- La5RhGa2 (space group Pbam): r²SCAN modulus of rigidity 17 GPa, Young modulus 45 GPa
- Mn3Co4Sn (space group I4/mmm): r²SCAN modulus of rigidity 107 GPa, Young modulus 269 GPa
- HgGa4Sb4Te (space group Cm): r2SCAN+rVV10 modulus of rigidity 29 GPa, Young modulus 73 GPa
- zinc-blende GaBi (space group F-43m): r2SCAN+rVV10 modulus of rigidity 24 GPa, Young modulus 61 GPa
- AgHg2BSe4 (space group Pmn2_1): r2SCAN+rVV10 modulus of rigidity 17 GPa, Young modulus 47 GPa
- BiSb2 (space group P-3m1): r2SCAN+rVV10 modulus of rigidity 24 GPa, Young modulus 60 GPa
- O3-Na3Ni2SbO6: r2SCAN+U modulus of rigidity 75 GPa, Young modulus 187 GPa
- Pb15CoTe24 (space group P1): r2SCAN+rVV10 modulus of rigidity 12 GPa, Young modulus 31 GPa
- Nb2InC MAX phase (space group P63/mmc): r²SCAN modulus of rigidity 104 GPa, Young modulus 259 GPa
- Mg3NF3 (space group Pm-3m): r2SCAN+rVV10 modulus of rigidity 94 GPa, Young modulus 225 GPa
- WPt (space group Fd-3m): r²SCAN modulus of rigidity 101 GPa, Young modulus 273 GPa
- Ni6CuAl (space group P4/mmm): r²SCAN modulus of rigidity 89 GPa, Young modulus 233 GPa
- CaAlBi (space group I4/mmm): r2SCAN+rVV10 modulus of rigidity 10 GPa, Young modulus 29 GPa
- LaNiSn2 (space group Cmcm): r2SCAN+rVV10 modulus of rigidity 41 GPa, Young modulus 107 GPa
- Hf2ZrN (space group Cmmm): r²SCAN modulus of rigidity 81 GPa, Young modulus 204 GPa
- Cd2Nb2O7 (space group Fd-3m): r²SCAN modulus of rigidity 86 GPa, Young modulus 221 GPa
- Nd2PtSi2 (space group C2/m): r²SCAN modulus of rigidity 48 GPa, Young modulus 124 GPa
- Sc3Se2S (space group Immm): PBEsol modulus of rigidity 48 GPa, Young modulus 124 GPa
- NpPt2Zn4 (space group P42/mnm): r²SCAN modulus of rigidity 29 GPa, Young modulus 81 GPa
- Ir3Al5 (space group C2/c): r²SCAN modulus of rigidity 70 GPa, Young modulus 185 GPa
- Cs2InCl5 (space group P4/mmm): r2SCAN+rVV10 modulus of rigidity 8 GPa, Young modulus 20 GPa
- PdHf6Mo11O48 (space group Cm): r2SCAN+rVV10 modulus of rigidity 23 GPa, Young modulus 57 GPa
- Zr2InN (space group R-3m): r²SCAN modulus of rigidity 77 GPa, Young modulus 196 GPa
- TaAlGe (space group P3_212): r²SCAN modulus of rigidity 101 GPa, Young modulus 249 GPa
- BiScO3 (space group C2/c): r2SCAN+rVV10 modulus of rigidity 64 GPa, Young modulus 160 GPa
- CuPdS2 (space group Pmna): r²SCAN modulus of rigidity 15 GPa, Young modulus 42 GPa
- Ti5TaN6 (space group C2/m): r²SCAN modulus of rigidity 192 GPa, Young modulus 475 GPa
- BaMg2N2 (space group P-3m1): r²SCAN modulus of rigidity 63 GPa, Young modulus 154 GPa
- KBaRhH6 (space group F-43m): r²SCAN modulus of rigidity 17 GPa, Young modulus 44 GPa
- LiMg14AlO16 (space group P4/mmm): r²SCAN modulus of rigidity 133 GPa, Young modulus 315 GPa
- K2Ti4O9 (space group C2/m): r²SCAN modulus of rigidity 38 GPa, Young modulus 98 GPa
- Na5BrCl4 (space group R-3m): r²SCAN modulus of rigidity 16 GPa, Young modulus 41 GPa